{"compound": "Sc substituting for Al paired with O substituting for N at the 180° domain wall on (10-10) in wurtzite AlN", "system": "the zigzag inversion boundary IDB*, charge +1, defect at (0.333, 0.667, 0) and (-0.333, 0.333, 0) of the non-polar parent's cell, one defect per 185 Å² of wall, wall moving held flat", "method": "r2SCAN+rVV10", "remark": "not checked against measurements; the path didn't fully converge; uncorrected for its images' field, which can attract the wall", "overall activation energy for the domain wall to cross the defect, easier direction [eV]": 6.263, "overall migration barrier of the domain wall past the defect in the harder direction [eV]": 6.273}
{"compound": "low-density a-InGaZnO4 (ρ = 5.53 g/cm³)", "system": "O atom (bonded to 3 Ga; 3.31 Å from the defect) at an O vacancy holding two H (charge 0; as two H on metals; the missing O was bonded to 1 Ga and 2 Zn; nearest metals Zn at 1.7 Å, Ga at 2.2 Å, Zn at 2.6 Å, Zn at 3.3 Å and Ga at 3.7 Å)", "method": "LAK on r2SCAN geometries", "remark": "such values missed their lab check; a learned potential made the glass; includes a lasting rearrangement of the glass", "¹⁷O NMR quadrupolar coupling parameter C_Q [MHz]": 4.54}
{"compound": "β-Si3N4", "system": "Si self-interstitial, net spin 1 μB at charge +3 and 0 μB at charge +2, in a metastable form at charge +2", "method": "HISS", "remark": "such values missed their lab check", "reorganization energy in charge state +3, from the optimized geometry of charge state +2 [eV]": 1.24, "dimensionless Huang–Rhys coupling constant S for the defect relaxing in charge state +3 from its charge +2 geometry": 20, "effective harmonic phonon energy of the q = +3 potential energy curve in the +3/+2 configuration coordinate diagram [meV]": 56, "reorganization energy in charge state +2, from the optimized geometry of charge state +3 [eV]": 1.33, "dimensionless Huang–Rhys coupling constant S for the defect relaxing in charge state +2 from its charge +3 geometry": 26, "effective harmonic phonon energy of the q = +2 potential energy curve in the +3/+2 configuration coordinate diagram [meV]": 47}
{"compound": "cod adsorbed on Pt(111)", "system": "cod: 1,5-cyclooctadiene", "method": "detailed balance with unit sticking on r2SCAN+rVV10//rev-vdW-DF2", "remark": "the same calculation in rev-vdW-DF2 missed its lab check on binding energies", "log10 k_des(200 °C) in s⁻¹": -9.4, "log10 k_des(300 °C) in s⁻¹": -4.4, "log10 k_des(400 °C) in s⁻¹": -0.9}
{"compound": "wurtzite GaN in which Zn replaces 2.08% of the cations and O replaces 2.08% of the anions", "system": "stress-free, one quasi-random Ga47ZnN47O cell", "method": "r2SCAN+rVV10", "effective number of nearest neighbors of O": 3.8, "average bond length lav of O [angstrom]": 1.994}
{"compound": "formation of the TaCl⁺/F⁻ ion pair in electron collisions with free TaFCl molecules", "method": "PBE0-D3(BJ)//ωB97X-D3(BJ)", "remark": "not checked against measurements; a ground state's spin is unsure", "thermochemical reaction threshold ΔE(0 K) [eV]": 10.77}
{"compound": "non-crystalline In-Ga oxide of metal composition In:Ga = 3:1", "system": "O atom (neighbours In at 2.12 Å (which has 5 O), In at 2.13 Å (5 O), In at 2.21 Å (5 O), In at 2.44 Å (6 O); 1.59 Å from the defect) at an O vacancy (charge +2; the missing O was bonded to 3 In; nearest metals In at 2.3 Å, In at 2.4 Å, In at 2.5 Å, In at 2.8 Å and Ga at 3.7 Å), 1 eV broadening, energy scale calibrated to ZnO's measured peak", "method": "LAK with a full core hole on r2SCAN geometries", "remark": "such values missed their lab check; a learned potential made the glass", "O K-edge XANES onset energy at σ = 0.25 Mb [eV]": 531.50, "E_centroid (O K-edge XAS, 528–548 eV) [eV]": 538.32, "E_peak (O K-edge XAS, peak 1 of 5) [eV]": 533.3, "energy of the 2nd of 5 peaks in the O K-edge XANES [eV]": 539.5, "energy position of peak 3 of 5 in the O K-edge absorption spectrum [eV]": 542.4, "X-ray absorption peak energy Ep (O K edge, 4th of 5 peaks) [eV]": 544.4}
{"compound": "gas-phase fragmentation of the MoF4Cl⁻ anion to Cl⁻ and neutral MoF4", "method": "ωB97M-V//ωB97X-D3(BJ)", "remark": "not checked against measurements", "dissociation energy D_0 [eV]": 2.68}